{"formula": "tetragonal rutile SnO₂", "case": "Sc_Sn center, total spin moment of 1 μB in the 0 charge state and 0 μB in the -1 charge state", "xc": "HSE06", "remark": "such energies were too low in their lab check", "Eem for electron capture at q = 0 (vertical, if radiative) [eV]": 1.00, "E_abs for hole photoemission to the valence band from q = 0 (vertical) [eV]": 1.86}
{"formula": "Zn interstitial in a-HfO₂", "case": "charge state 0, averaged over the lowest-energy site in each cell", "xc": "r²SCAN", "remark": "a learned potential made the glass; charge or spin leaves the guest in some cells", "atoms-in-molecules (AIM) charge on Zn [e]": 0.49, "total magnetization [μ_B]": 0.0}
{"formula": "Al2O3 on Si(001)", "case": "Si dangling bond (backed by two Si and one O) with added F (charge 0; 0.2 Å into the Si from the interface; nearest its centre are F at 0.8 Å, Si at 0.8 Å and O at 2.0 Å) in a stack", "xc": "PBEsol on HSE06 geometries", "remark": "atoms' shifts narrowly missed their lab check; one small model of the interface", "defect-induced initial-state Al 2p core-level shift for one atom 3.2 Å from the defect center [eV]": -0.01, "defect-induced initial-state O 1s core-level shift for one atom 3.5 Å from the defect center [eV]": 0.03, "defect-induced initial-state Si 2p core-level shift for one atom 3.5 Å from the defect center [eV]": 0.04, "defect-induced initial-state Si 2p core-level shift for one atom 3.7 Å from the defect center [eV]": 0.11, "defect-induced initial-state Al 2p core-level shift for one atom 3.7 Å from the defect center [eV]": 0.01, "defect-induced O 1s core-level binding energy shift (initial-state approximation, mean of 2 atoms at 3.8 Å from the defect centre) [eV]": -0.03}
{"formula": "a-HfO₂ (6.7 OH/nm²)", "case": "Cl atom (in AlCl2; bonded to Al) of the adsorbed product of the step O-H* + AlCl3 → O-AlCl2* + HCl, adsorbed at a surface density of 0.84 × 10¹⁴ per cm²", "xc": "HSE06 ΔSCF on r2SCAN+rVV10 geometries", "remark": "its lab check passed, but had no case like this; one small patch, and a learned potential made the glass; the product may have lower forms", "Cl 2p3/2 BE (vs. E_vac of the adsorbate-free surface, one-point calibration to experiment) [eV]": 203.50}
{"formula": "4H-SiC", "sg": "P63mc", "case": "B on Si's site next to Mg on Si's site, 4H polytype, charge -2, C1 symmetry, atom: the defect's B, with 4 C as neighbours", "xc": "r²SCAN", "Einstein frequency along the stiffest axis (all other atoms fixed) [cm^-1]": 681, "single-atom vibrational frequency along the axis of intermediate stiffness with all other atoms frozen [cm^-1]": 611, "lowest vibrational wavenumber from the single-atom partial Hessian (all other atoms frozen) [cm^-1]": 519}
{"formula": "W interstitial in a-GeSe", "case": "charge state q = +5, electron chemical potential at midgap, average over the cells' most stable sites", "xc": "PBEsol on r2SCAN geometries", "remark": "not checked against measurements; a learned potential made the glass", "solution energy with bulk tungsten as the reference state [eV]": 2.89, "solution energy relative to a free W atom [eV]": -6.25}
{"formula": "the aqueous cleavage of the Si-Si bond of Si(SiH3)(OH)2-SiH3 (a cluster model of silicon) by HF2⁻", "case": "4 further explicit waters, etchant at 1 mol/L, associative path", "xc": "PBE0-D3(BJ)/SMD//B3LYP-D4", "remark": "this method missed its lab check", "ΔG(INT3) vs. separated reactants (bond broken, new group on the center, 25 °C) [kJ mol⁻¹]": 29.6, "ΔG of the product complex vs. separated reactants (25 °C) [kJ mol⁻¹]": -86.4}
{"formula": "transition state of the gas-phase ligand exchange Mo(CH2CHCH2)Cp(CO)2 + Al(C2H5)3 → Mo(C2H5)Cp(CO)2 + Al(CH2CHCH2)(C2H5)2", "case": "along the singlet reaction coordinate", "xc": "ωB97X-D3(BJ)", "d(Al–C) of the forming bond [Å]": 2.50, "Mayer bond order of the forming Al-C bond": 0.37}
{"formula": "Ta₄N₅", "sg": "I4/m", "case": "Mgᵢ diffusion", "xc": "RPBE on r2SCAN geometries", "remark": "not checked against measurements; a lower path may be missing", "diffusion barrier along [001] [eV]": 4.38, "upper bound on the migration barrier for three-dimensional diffusion [eV]": 4.88, "highest saddle-point energy along the Mg diffusion path relative to bulk Mg [eV]": 4.40}
{"formula": "the aqueous conversion of [Pb(HSO4)(H2O)5]⁺ (roughly octahedral, singlet, ligand bound by 1 sulfuryl O, protonated at sulfuryl O) to [Pb(HSO4)(H2O)3]⁺ (seesaw, singlet, ligand bound by 1 sulfuryl O, protonated at sulfuryl O)", "case": "balanced by liquid water; ligand, in any protonation state: sulfate", "xc": "ωB97M-V/SMD//B3LYP-D4 with no outer waters", "remark": "not checked against measurements", "change in standard Gibbs free energy at 25 °C [kJ mol⁻¹]": -9.5}
{"formula": "unmodified TiN (100) surface", "case": "ordered monolayer of the phosphonic acid C18H39O3P (R-PO(OH)2 → RPO3H* + ½ H2, R = octadecyl), areal density 4.48 nm⁻², 2-molecule supercell", "xc": "rev-vdW-DF2", "remark": "this kind of calculation missed its lab check; such tilts were far too large", "mean θ_tilt (tail axis to surface normal) [degrees]": 40}
{"formula": "clean GaAs(001)-β2(2×4)", "case": "reaction AsH2C(CH3)3(g) → AsHC(CH3)3* + H* (dissociative adsorption) at the two atoms of one dimer (bare As and bare As), the dimer is a top one, 2.55 nm² cell", "xc": "RPBE//r2SCAN+rVV10", "remark": "not checked against measurements", "E_rxn (product vs. separated reactants) [eV]": 1.57, "product energy referenced to the separated reactants, at the energetically preferred site found [eV]": 0.25}
{"formula": "splitting of adsorbed CF into adsorbed carbon and fluorine atoms on the ruthenium (0001) surface already carrying 5.9 iodine atoms per square nanometer", "case": "cell cross-section 1.02 nm^2", "xc": "RPBE//rev-vdW-DF2", "remark": "not checked against measurements", "energy of reaction with all species adsorbed separately [eV]": -0.06}
{"formula": "amorphous ternary oxide containing gallium and zinc in a mole ratio of 2 to 1", "case": "O atom (bonded to 2 Ga and 2 Zn; 3.51 Å from the defect) at an O vacancy with one H 3.0 Å away (charge -1; as H on metal; the missing O was bonded to 2 Ga and 2 Zn; the metals nearest to the vacant site are Ga at 1.1 Å, Ga at 1.7 Å, Zn at 2.5 Å, Ga at 3.2 Å and Zn at 3.4 Å)", "xc": "HSE06 on r2SCAN geometries", "remark": "such values missed their lab check; a learned potential made the glass; metals trap two of the electrons; includes a lasting rearrangement of the glass; the sign means little, as η is near 1", "¹⁷O NMR quadrupolar coupling parameter C_Q [MHz]": -2.51}
{"formula": "Al₀.₂₅Ga₀.₇₅N grown pseudomorphically on GaN(0001)", "case": "N atom (bonded to 1 Al at 1.90 Å and 3 Ga at 1.95 to 1.96 Å; 3.2 Å from the defect's centre; 1.0 Å into the Al0.25Ga0.75N from the interface at the Ga face (0001) of GaN) at an N vacancy (charge 0; spin moment 1 μB; 1.0 Å into the Al0.25Ga0.75N from the interface at the Ga face (0001) of GaN) in a stack", "xc": "HSE06 ΔSCF", "remark": "atoms' shifts narrowly missed their lab check; one small model of the interface; the alloy is an ordered stand-in; the mean of any spin-split line; includes this model's interface dipole", "N 1s XPS chemical shift relative to the average binding energy inside defect-free GaN [eV]": -0.15}
{"formula": "cubic AlP", "case": "Cu_Al center, in the q = -2 charge state", "xc": "HSE06 (partly with r2SCAN force constants) + T-matrix", "remark": "not checked against measurements; the defect's scattering is probably a little low; a charged defect's resonance can depend on the cell's size", "minimum resonant phonon-scattering frequency, sharp or broad, from the phase shifts δ(ω) [THz]": 2.8}
{"formula": "quartz (SiO₂)", "sg": "P3₂21", "case": "nearest-neighbor Zr_Si–Fᵢ pair, most favourable atomic arrangement for each defect charge", "xc": "DD-r2SCAN", "remark": "not checked against measurements", "minimum principal component of the elastic dipole tensor, charge state -1, Fermi level at the valence band maximum (positive for expansion) [eV]": 4.7, "elastic dipole tensor, middle principal component, q = -1, EF at VBM, positive if the defect expands the lattice [eV]": 8.1, "highest elastic dipole principal value for the defect with charge -1, Fermi level at the top of the valence band (expansion positive) [eV]": 17.4}
{"formula": "aqueous cleavage of the Ti-N bond of Ti(OOH)(OH)2-NHTi(OH)3 (a cluster model of titanium nitride in peroxide) by HO2⁻ (keeping its O-O bond)", "case": "3 additional explicit H₂O, etchant at 1 mol L⁻¹, path starting with binding of the new group at the metal center", "xc": "PBE0-D3(BJ)/SMD//B3LYP-D4", "remark": "this method missed its lab check; includes the metal's uptake of water; the metal may hold too few waters; forms with a further bridge, which can be much lower, were left out", "ΔG(INT4) vs. separated reactants, bond intact and a new non-water ligand on the metal, 25 °C [kJ mol⁻¹]": -104.4, "ΔG(isolated reactants → Ti–N cleavage TS4) at 25 °C [kJ mol⁻¹]": -59.4, "ΔG of the product complex vs. separated reactants (25 °C) [kJ mol⁻¹]": -141.5}
{"formula": "amorphous In-Ga oxide (In:Ga = 3:1)", "case": "In atom (with a share of the trapped electrons; neighbours O at 2.06, 2.13, 2.23 and 2.27 Å; nearest metal In at 2.71 Å; 2.03 Å from the defect) at an O vacancy with one H 3.7 Å away (charge -1; as H on metal; the missing O was bonded to 2 In and 1 Ga; the metals nearest to the vacant site are In at 2.0 Å, In at 2.0 Å, In at 3.4 Å, In at 3.4 Å and In at 3.5 Å)", "xc": "LAK ΔSCF on r2SCAN geometries", "remark": "not checked against measurements; a learned potential made the glass; metals trap two of the electrons, and in HSE06 such forms are almost never as stable as charge +1; without the cell's charged background, about 0.2 eV higher per unit of positive charge", "XPS chemical shift ΔEb of the In 3d level relative to its mean in the defect-free film [eV]": -0.33}
{"formula": "amorphous ternary oxide containing indium and zinc in a mole ratio of 5 to 1", "case": "O atom (bonded to 3 In and 1 Zn; to 3 In without the defect; 3.18 Å from the defect) at interstitial H (charge -1; as H on metal; nearest metals In at 1.9 Å, In at 2.0 Å, Zn at 2.7 Å, In at 3.2 Å and In at 3.4 Å)", "xc": "HSE06 on r2SCAN geometries", "remark": "such values missed their lab check; a learned potential made the glass; usually not the lowest form at this charge", "¹⁷O NMR quadrupolar coupling parameter C_Q [MHz]": -2.69}
{"formula": "the transition state of the gas-phase ligand exchange MoHF5 + SiH4 → MoH2F4 + SiH3F", "case": "singlet path", "xc": "ωB97X-D3(BJ)", "d(Si–F) of the forming bond [Å]": 1.88, "Mayer bond order of the forming Si-F bond": 0.51}
{"formula": "additional Br atom in a-Ti₄₂Si₈N₅₀", "case": "in one cell, at the most stable site, with nearby atoms Ti 2.53, Ti 2.61, Ti 2.65, N 2.80, Ti 2.81 Å away", "xc": "r²SCAN", "remark": "a most stable site has a host atom moved to another place, and a lower one may have been missed; a learned potential made the glass", "ω_min of the three Br vibrational modes in the frozen-host approximation [cm^-1]": 106, "Br local vibrational mode (LVM) frequency (middle of three, fixed host) [cm^-1]": 162, "ν_max of the three Br modes (host fixed) [cm^-1]": 228}
{"formula": "H₂O* on C₆H₆-precovered Mo(321), 1.2 C₆H₆ nm⁻²", "case": "cell cross-section 1.67 nm^2", "xc": "r2SCAN+rVV10//rev-vdW-DF2", "remark": "the same calculation in rev-vdW-DF2 missed its lab check on clean surfaces", "adsorption energy E_ads (negative = bound) [eV]": -0.97}
{"formula": "the reaction Mo(PF3)6* → Mo(PF3)5* + PF3* on Si-terminated tetragonal MoSi2(112) precovered with 1.8 PF3 per nm²", "case": "1.65 nm² cell", "xc": "harmonic transition-state theory on optB88-vdW//rev-vdW-DF2", "remark": "the same calculation in rev-vdW-DF2 missed its lab check on clean surfaces' barriers; the layer rearranges into a lower form than its reference; counts from the reactant's rearranged layer; may be too fast, as any rise to the separated fragments isn't counted", "log10 k_fwd (s⁻¹) at 200 °C": 1.3, "log10 k_fwd (s⁻¹) at 300 °C": 3.3, "log10 k_fwd (s⁻¹) at 400 °C": 4.8}